compound & space group & case & theory & remark & log10 of the solubility in Ar atoms per host atom (100 °C) & log10 of the solubility in Ar atoms per host atom (400 °C) & log10 of the solubility in Ar atoms per host atom (800 °C) \\
\hline
Cu & Fm-3m & interstitial Ar, Ar takes a site of Cu and pushes that atom out, under 1 bar of Ar, if no compound forms & PBEsol on rescaled r2SCAN geometries & not checked against measurements; the small cell strains the interstitial, raising its energy & -129.4 & -74.1 & -48.4 \\